Computed values

## amorphous InGaZnO4 (a-InGaZnO4), O atom (bonded to 2 In, 1 Ga and 1 Zn; 3.08 Å from the defect) at an O vacancy (charge +2; the missing O was bonded to 1 Ga and 3 Zn; nearest metals Zn at 2.1 Å, Zn at 2.6 Å, Zn at 2.7 Å, Ga at 2.9 Å and In at 3.5 Å)
r2SCAN meta-GGA results
remark: such values missed their lab check; a learned potential made the glass
¹⁷O NMR quadrupolar coupling parameter C_Q: -2.87 MHz
EFG asymmetry parameter η: 0.87

## amorphous In-Ga-Zn oxide (In:Ga:Zn = 1:1:2), O atom (bonded to 2 In, 1 Ga and 1 Zn; 3.36 Å from the defect) at interstitial H (charge +1; as a hydroxyl; nearest metals Zn at 2.5 Å, Zn at 2.6 Å, In at 2.8 Å, Zn at 2.8 Å and Zn at 2.9 Å)
r2SCAN meta-GGA results
remark: such values missed their lab check; a learned potential made the glass
¹⁷O NMR quadrupolar coupling parameter C_Q: 3.14 MHz
EFG asymmetry parameter η: 0.21

## amorphous In-Ga-Zn-O (In:Ga:Zn = 1:1:4), O atom (bonded to 1 Ga and 3 Zn; 3.60 Å from the defect) at interstitial H (charge -1; as a hydroxyl; nearest metals Zn at 2.3 Å, In at 2.6 Å, Ga at 2.7 Å, In at 2.8 Å and Ga at 2.8 Å)
LAK on r2SCAN geometries results
remark: such values missed their lab check; a learned potential made the glass; it may ionize in a larger cell; metals trap two of the electrons, and in HSE06 such forms are almost never as stable as charge +1
¹⁷O NMR quadrupolar coupling parameter C_Q: 2.61 MHz

## amorphous In-Ga-Zn-O (In:Ga:Zn = 2:1:2), O atom (neighbours Ga at 1.89 Å (which has 5 O), Zn at 1.94 Å (4 O), Zn at 1.94 Å (4 O); 3.45 Å from the defect) at interstitial H (charge -1; as H on metal; nearest metals Zn at 1.6 Å, In at 2.1 Å, Zn at 2.5 Å, Ga at 2.5 Å and Zn at 3.2 Å)
LAK on r2SCAN geometries results
remark: such values missed their lab check; a learned potential made the glass; usually not the lowest form at this charge; includes a lasting rearrangement of the glass; the sign means little, as η is near 1
¹⁷O NMR quadrupolar coupling parameter C_Q: 3.00 MHz
EFG asymmetry parameter η: 0.92

## amorphous In-Ga oxide (In:Ga = 1:2), O atom (bonded to 2 In and 2 Ga; 3.99 Å from the defect) at interstitial H (charge +1; as a hydroxyl; nearest metals Ga at 2.5 Å, In at 2.6 Å, In at 2.6 Å, In at 2.9 Å and In at 2.9 Å)
LAK on r2SCAN geometries results
remark: such values missed their lab check; a learned potential made the glass; includes a lasting rearrangement of the glass
¹⁷O NMR quadrupolar coupling parameter C_Q: 2.70 MHz

## amorphous In-Ga-Zn-O (In:Ga:Zn = 5:1:3), O atom (bonded to 1 In, 1 Ga and 2 Zn; 3.09 Å from the defect) at an O vacancy (charge +2; the missing O was bonded to 2 In and 2 Zn; nearest metals In at 2.4 Å, Zn at 2.5 Å, Zn at 2.5 Å, In at 2.7 Å and Zn at 3.0 Å)
LAK on r2SCAN geometries results
remark: such values missed their lab check; a learned potential made the glass
¹⁷O NMR quadrupolar coupling parameter C_Q: 2.48 MHz

## a-InZnO (In:Zn = 1:1), O atom (bonded to 1 In and 3 Zn; 3.10 Å from the defect) at an O vacancy holding one H (charge +1; as H on metal; the missing O was bonded to 1 In and 3 Zn; nearest metals Zn at 1.9 Å, Zn at 2.0 Å, Zn at 2.2 Å, In at 2.4 Å and Zn at 3.0 Å)
HSE06 on r2SCAN geometries results
remark: such values missed their lab check; a learned potential made the glass
¹⁷O NMR quadrupolar coupling parameter C_Q: 2.34 MHz

## amorphous In-Ga-Zn-O (In:Ga:Zn = 1:3:6), O atom (bonded to 3 Ga; 2.92 Å from the defect) at an O vacancy holding one H (charge +1; as H on metal; the missing O was bonded to 1 Ga and 3 Zn; nearest metals Ga at 1.7 Å, Zn at 2.1 Å, Zn at 2.4 Å, Zn at 2.8 Å and Zn at 3.3 Å)
HSE06 on r2SCAN geometries results
remark: such values missed their lab check; a learned potential made the glass
¹⁷O NMR quadrupolar coupling parameter C_Q: 5.78 MHz

## a-GaZnO (Ga:Zn = 1:5), O atom (bonded to 2 Ga and 1 Zn; 3.75 Å from the defect) at interstitial H (charge -1; as a hydroxyl; nearest metals Ga at 2.4 Å, Zn at 2.5 Å, Zn at 2.5 Å, Zn at 2.6 Å and Zn at 3.0 Å)
LAK on r2SCAN geometries results
remark: such values missed their lab check; a learned potential made the glass; it may ionize in a larger cell; metals trap two of the electrons, and in HSE06 such forms are almost never as stable as charge +1; includes a lasting rearrangement of the glass
¹⁷O NMR quadrupolar coupling parameter C_Q: 4.48 MHz

## amorphous In-Ga-Zn-O (In:Ga:Zn = 2:2:1), O atom (bonded to 3 In; 2.54 Å from the defect) at interstitial H (charge -1; as H on metal; nearest metals Ga at 1.8 Å, In at 2.0 Å, In at 2.7 Å, In at 3.0 Å and Ga at 3.0 Å)
r2SCAN meta-GGA results
remark: such values missed their lab check; a learned potential made the glass; usually not the lowest form at this charge; the sign means little, as η is near 1
¹⁷O NMR quadrupolar coupling parameter C_Q: -4.02 MHz
EFG asymmetry parameter η: 0.96

## amorphous In-Ga-Zn-O (In:Ga:Zn = 4:2:3), O atom (bonded to 2 In and 1 Zn; 3.05 Å from the defect) at an O vacancy (charge 0; the missing O was bonded to 2 In and 2 Zn; nearest metals In at 2.1 Å, Zn at 2.1 Å, Zn at 2.6 Å, In at 3.2 Å and In at 3.5 Å)
LAK on r2SCAN geometries results
remark: such values missed their lab check; a learned potential made the glass; it may ionize in a larger cell; includes a lasting rearrangement of the glass
¹⁷O NMR quadrupolar coupling parameter C_Q: -4.38 MHz

## amorphous In-Ga-Zn-O (In:Ga:Zn = 2:1:1), O atom (bonded to 1 In, 1 Ga and 1 Zn; 3.61 Å from the defect) at an O vacancy holding one H (charge +1; as H on metal; the missing O was bonded to 2 In and 2 Zn; nearest metals Zn at 1.8 Å, Zn at 2.0 Å, In at 2.3 Å, In at 2.6 Å and Ga at 3.4 Å)
LAK on r2SCAN geometries results
remark: such values missed their lab check; a learned potential made the glass
¹⁷O NMR quadrupolar coupling parameter C_Q: 4.92 MHz